Q: What does r2SCAN-D4//ωB97X-D3(BJ) give for the gas-phase dissociative ionization e⁻ + Si(iPr)F2 → Si(iPr)F⁺ + F + 2 e⁻ (remark: not checked against measurements)?
A: The thermochemical threshold energy at 0 K is 13.47 eV.

Task: estimate the B2GP-PLYP-D3(BJ)//ωB97X-D3(BJ) result for dissociative electron ionisation of an isolated RhH(OAc)2 molecule giving neutral Rh(OAc)2, H⁺ and 2 outgoing electrons (remark: not checked against measurements).
Answer: thermochemical threshold energy at 0 K 16.14 eV

Task: estimate the r2SCAN-D4//ωB97X-D3(BJ) result for the gas-phase dissociative ionization e⁻ + SiCl2(NEt2) → SiCl2 + NEt2⁺ (rearranged) + 2 e⁻ (remark: not checked against measurements).
Answer: thermochemical threshold energy at 0 K 7.56 eV

Task: estimate the B2GP-PLYP-D3(BJ)//ωB97X-D3(BJ) result for the gas-phase dissociative ionization e⁻ + LaEtCl2 → LaEtCl + Cl⁺ + 2 e⁻ (remark: not checked against measurements).
Answer: thermochemical threshold energy at 0 K 18.26 eV

Q: What does PBE0-D3(BJ)//ωB97X-D3(BJ) give for the gas-phase dissociative ionization e⁻ + [AlF3]2 → AlF3⁺ + AlF3 + 2 e⁻ (remark: not checked against measurements)?
A: The thermochemical threshold energy at 0 K is 16.03 eV.

Q: What does r2SCAN-D4//ωB97X-D3(BJ) give for dissociative electron capture by RhF yielding Rh⁻ + F in the gas phase (remark: not checked against measurements; an electronic state is unsure; an atom's spin-orbit lowering may be too small)?
A: The thermochemical threshold energy at 0 K is 3.02 eV.

Task: estimate the B2GP-PLYP-D3(BJ)//ωB97X-D3(BJ) result for electron-impact dissociative attachment of RuOBr2 gas forming RuOBr and Br⁻ (remark: not checked against measurements; a ground state's spin is unsure).
Answer: thermochemical threshold energy at 0 K 0.08 eV

Q: What does r2SCAN-D4//ωB97X-D3(BJ) give for the gas-phase dissociative electron attachment e⁻ + Hf(SiH3)(OMe)3 → Hf(SiH3)(OMe)2 + OCH3⁻ (remark: not checked against measurements)?
A: The thermochemical threshold energy at 0 K is 3.85 eV.